Calculated properties

With HSE06 on r²SCAN geometries, we obtain for a Ga atom (with a share of the trapped electrons; neighbours O at 1.86, 1.90 and 1.94 Å; nearest metal Ga at 2.48 Å; 3.92 Å from the defect) at interstitial H (charge -1; as a hydroxyl; nearest metals Ga at 2.4 Å, Ga at 2.5 Å, Ga at 2.5 Å, Ga at 2.7 Å and Ga at 2.9 Å) in amorphous Ga-Zn oxide (Ga:Zn = 5:1) (remark: such values missed their lab check; a learned potential made the glass; metals trap two of the electrons; includes a lasting rearrangement of the glass) a ⁷¹Ga quadrupolar coupling constant C_Q of -26.2 MHz and an EFG asymmetry parameter η of 0.78.

Calculations on a Ga atom (bonded to 4 O at 1.83 to 1.88 Å) in amorphous oxide of Ga and Zn in the atomic ratio 1:5 (non-defective cell, melt-quench realization 3) with r2SCAN (remark: such values missed their lab check; a learned potential made the glass) yield a ⁷¹Ga quadrupolar coupling constant C_Q of 15.6 MHz and an EFG asymmetry parameter η of 0.61.

Calculations on a Ga atom (bonded to 4 O; 3.44 Å from the defect) at interstitial H (charge -1; as a hydroxyl; nearest metals Ga at 2.5 Å, Ga at 2.6 Å, Zn at 2.6 Å, Zn at 2.9 Å and Zn at 3.4 Å) in amorphous Ga-Zn oxide (Ga:Zn = 1:1) with r2SCAN (remark: such values missed their lab check; a learned potential made the glass; metals trap two of the electrons; includes a lasting rearrangement of the glass) yield a ⁷¹Ga quadrupolar coupling constant C_Q of 20.2 MHz and an EFG asymmetry parameter η of 0.54.

Calculations on a Ga atom (bonded to 4 O; 3.91 Å from the defect) (the lower in coupling of 2 such) at an O vacancy (charge +2; the missing O was bonded to 3 Ga; nearest metals Ga at 1.9 Å, Ga at 1.9 Å, Ga at 2.0 Å, Ga at 3.5 Å and Ga at 3.6 Å) in amorphous oxide of In and Ga in the atomic ratio 1:5 with HSE06 on r²SCAN geometries (remark: such values missed their lab check; a learned potential made the glass) yield a ⁷¹Ga quadrupolar coupling constant C_Q of -16.6 MHz.

Calculations on a Ga atom (bonded to 4 O at 1.80 to 1.92 Å) in amorphous oxide of In and Ga in the atomic ratio 2:1 (non-defective cell, melt-quench realization 7) with r2SCAN (remark: such values missed their lab check; a learned potential made the glass) yield a ⁷¹Ga quadrupolar coupling constant C_Q of -14.2 MHz and an EFG asymmetry parameter η of 0.81.

With HSE06 on r²SCAN geometries, we obtain for a Ga atom (neighbours O at 1.87, 1.93, 2.00, 2.00 and 2.02 Å; nearest metal Ga at 2.77 Å; 2.17 Å from the defect) at an O vacancy (charge +2; the missing O was bonded to 1 In and 2 Ga; nearest metals In at 1.8 Å, Ga at 2.2 Å, Ga at 2.5 Å, In at 3.2 Å and Ga at 3.5 Å) in amorphous 1:4:1 indium-gallium-zinc oxide (remark: such values missed their lab check; a learned potential made the glass; includes a lasting rearrangement of the glass) a ⁷¹Ga quadrupolar coupling constant C_Q of 16.4 MHz and an EFG asymmetry parameter η of 0.55.

With r2SCAN, we obtain for a Ga atom (bonded to 5 O at 1.84 to 2.19 Å) in amorphous oxide of In and Ga in the atomic ratio 1:2 (non-defective cell, melt-quench realization 7) (remark: such values missed their lab check; a learned potential made the glass) a ⁷¹Ga quadrupolar coupling constant C_Q of 36.1 MHz and an EFG asymmetry parameter η of 0.18.

Calculations on a Ga atom (bonded to 5 O at 1.87 to 2.02 Å) in amorphous In-Ga oxide (In:Ga = 1:1) (defect-free, quenched sample 5) with HSE06 on r²SCAN geometries (remark: such values missed their lab check; a learned potential made the glass) yield a ⁷¹Ga quadrupolar coupling constant C_Q of -15.1 MHz.

With HSE06 on r²SCAN geometries, we obtain for a Ga atom (bonded to 4 O; 3.80 Å from the defect) at an O vacancy with one H 3.9 Å away (charge -1; as H on metal; the missing O was bonded to 1 In, 2 Ga and 1 Zn; the metals nearest to the vacant site are Zn at 1.5 Å, Ga at 1.8 Å, Ga at 2.1 Å, Zn at 2.6 Å and In at 3.6 Å) in amorphous 2:3:1 indium-gallium-zinc oxide (remark: such values missed their lab check; a learned potential made the glass; metals trap two of the electrons, and in HSE06 such forms are almost never as stable as charge +1) a ⁷¹Ga quadrupolar coupling constant C_Q of 17.7 MHz.

With r2SCAN, we obtain for a Ga atom (bonded to 5 O; to 4 O without the defect; 3.24 Å from the defect) at an O vacancy (charge +2; the missing O was bonded to 3 Ga; nearest metals Ga at 1.9 Å, Ga at 2.2 Å, Ga at 2.9 Å, Ga at 3.0 Å and Ga at 3.2 Å) in amorphous Ga2O3 (remark: such values missed their lab check; a learned potential made the glass; includes a lasting rearrangement of the glass) a ⁷¹Ga quadrupolar coupling constant C_Q of -13.0 MHz and an EFG asymmetry parameter η of 0.83.

With r2SCAN, we obtain for a Ga atom (bonded to 5 O at 1.82 to 2.10 Å) in amorphous Ga-Zn oxide (Ga:Zn = 2:1) (defect-free, quenched sample 3) (remark: such values missed their lab check; a learned potential made the glass; the sign means little, as η is near 1) a ⁷¹Ga quadrupolar coupling constant C_Q of 15.5 MHz and an EFG asymmetry parameter η of 0.90.

With HSE06 on r²SCAN geometries, we obtain for a Ga atom (bonded to 4 O; 3.73 Å from the defect) at interstitial H (charge -1; as H on metal; nearest metals In at 1.8 Å, Ga at 2.3 Å, In at 2.9 Å, In at 2.9 Å and In at 3.7 Å) in amorphous 10:1:1 indium-gallium-zinc oxide (remark: such values missed their lab check; a learned potential made the glass; usually not the lowest form at this charge) a ⁷¹Ga quadrupolar coupling constant C_Q of 16.8 MHz.

With HSE06 on r²SCAN geometries, we obtain for a Ga atom (bonded to 4 O; 3.31 Å from the defect) at an O vacancy holding two H (charge 0; as two H on metals; the missing O was bonded to 4 In; nearest metals In at 2.1 Å, In at 2.2 Å, In at 2.4 Å, In at 2.6 Å and In at 3.8 Å) in amorphous 3:1:1 indium-gallium-zinc oxide (remark: such values missed their lab check; a learned potential made the glass; the structure isn't a minimum in HSE06; the sign means little, as η is near 1) a ⁷¹Ga quadrupolar coupling constant C_Q of 13.6 MHz.

With HSE06 on r²SCAN geometries, we obtain for a Ga atom (bonded to 4 O; 3.52 Å from the defect) at an O vacancy (charge +2; the missing O was bonded to 1 In and 2 Ga; nearest metals Ga at 2.1 Å, Ga at 2.3 Å, In at 3.2 Å, In at 3.4 Å and Ga at 3.5 Å) in amorphous 1:2:1 indium-gallium-zinc oxide (remark: such values missed their lab check; a learned potential made the glass; the structure isn't a minimum in HSE06; includes a lasting rearrangement of the glass) a ⁷¹Ga quadrupolar coupling constant C_Q of 26.4 MHz.

With HSE06 on r²SCAN geometries, we obtain for a Ga atom (bonded to 5 O at 1.85 to 2.08 Å) in amorphous 3:2:1 indium-gallium-zinc oxide (non-defective cell, melt-quench realization 4) (remark: such values missed their lab check; a learned potential made the glass) a ⁷¹Ga quadrupolar coupling constant C_Q of -28.3 MHz.

With HSE06 on r²SCAN geometries, we obtain for a Ga atom (bonded to 4 O at 1.82 to 1.86 Å) (the highest in coupling of 3 such) in amorphous 1:1:2 indium-gallium-zinc oxide (non-defective cell, melt-quench realization 7) (remark: such values missed their lab check; a learned potential made the glass) a ⁷¹Ga quadrupolar coupling constant C_Q of 21.3 MHz.

With LAK on r²SCAN geometries, we obtain for a Ga atom (bonded to 4 O; 3.92 Å from the defect) at an O vacancy (charge 0; the missing O was bonded to 3 In; nearest metals In at 1.9 Å, In at 1.9 Å, In at 2.3 Å, Zn at 3.5 Å and Zn at 3.5 Å) in amorphous 3:1:2 indium-gallium-zinc oxide (remark: such values missed their lab check; a learned potential made the glass) a ⁷¹Ga quadrupolar coupling constant C_Q of 9.8 MHz.